compound, space group, system, functional, result
SrMgGe(100), No. 62, film 7.8 angstroms in thickness, r2SCAN, mean distance to the nearest neighbour 2.866 Å; distance between the film's outermost nuclei 8.507 Å; shortest distance between two atoms 2.561 Å
Zr2ZnAl, -, "(010) film, about 8 Å thick (on the ordered crystal's own axes), with Mg for the outermost Al", PBEsol, mean distance to the nearest neighbour 2.701 Å; height between the outermost atoms 7.451 Å; distance from a replaced site to the nearest atom of the rest of the film 2.709 Å
chalcopyrite zinc germanium dinitride(110), -, film 9.6 angstroms in thickness, HSE06, mean distance to the nearest neighbour 1.859 Å; distance between the film's outermost nuclei 8.464 Å; shortest distance between two atoms 1.736 Å
La2CoCuO6, R-3, "(11-20) surface, 5.5 Å film", r2SCAN, mean distance to the nearest neighbour 1.941 Å; distance between the film's outermost nuclei 4.854 Å; shortest distance between two atoms 1.715 Å
HfTaGe(001), No. 129, film 22.2 angstroms in thickness, r2SCAN, mean distance to the nearest neighbour 2.740 Å; distance between the film's outermost nuclei 19.74 Å; shortest distance between two atoms 2.711 Å
NbCoAs(010), No. 62, film 3.7 angstroms in thickness, PBEsol, mean distance to the nearest neighbour 2.384 Å; distance between the film's outermost nuclei 2.710 Å; shortest distance between two atoms 2.369 Å
InSiS3, No. 12, "isolated sheet, 2-layer", r2SCAN+D3(BJ), mean distance to the nearest neighbour 2.215 Å; height between the outermost atoms 19.10 Å; mean spacing of the layers 10.48 Å
CaOBr, No. 12, "isolated sheet, 3-layer", HSE06+D3, mean distance to the nearest neighbour 2.246 Å; height between the outermost atoms 24.71 Å; mean spacing of the layers 9.311 Å
Ti4Pt5Zn, P4/mmm, "(110) surface, 7.9 Å film", r2SCAN, mean distance to the nearest neighbour 2.593 Å; distance between the film's outermost nuclei 6.645 Å; shortest distance between two atoms 2.408 Å
CaMg4Pd2, P42/mnm, "(001) surface, 6.6 Å film", r2SCAN, mean distance to the nearest neighbour 2.715 Å; distance between the film's outermost nuclei 4.396 Å; shortest distance between two atoms 2.603 Å
CsCaInBr6, P312, "(11-20) surface, 3.6 Å film", HSE06, mean distance to the nearest neighbour 2.682 Å; distance between the film's outermost nuclei 3.586 Å; shortest distance between two atoms 2.489 Å
SrMgBiI, No. 166, "isolated sheet, 1-layer slab", HSE06+D3, mean distance to the nearest neighbour 3.103 Å; height between the outermost atoms 11.56 Å; lattice constant a 4.779 Å
TaNi4P2(001), No. 136, film 8.7 angstroms in thickness, r2SCAN, mean distance to the nearest neighbour 2.250 Å; distance between the film's outermost nuclei 7.204 Å; shortest distance between two atoms 2.174 Å
CoNi3(10-10), No. 166, film 6.4 angstroms in thickness, r2SCAN, mean distance to the nearest neighbour 2.392 Å; distance between the film's outermost nuclei 5.444 Å; shortest distance between two atoms 2.361 Å
Na2Li2HfO4(001), No. 12, film 18.4 angstroms in thickness, r2SCAN, mean distance to the nearest neighbour 2.033 Å; distance between the film's outermost nuclei 16.78 Å; shortest distance between two atoms 1.856 Å
BeHgZnS3(100), No. 44, film 3.7 angstroms in thickness, HSE06, mean distance to the nearest neighbour 2.166 Å; distance between the film's outermost nuclei 3.855 Å; shortest distance between two atoms 1.992 Å